{"formula": "Mg₅ZnS₆", "sg": "Cmmm, orthorhombic", "xc": "DFT-PBEsol", "volume [Å³/atom]": 17.1}
{"formula": "Sc₃AlO₆", "sg": "Pm, monoclinic", "case": "on the lattice of AlGa3O6", "xc": "DFT-PBE", "calculated smallest direct gap [eV]": 3.187}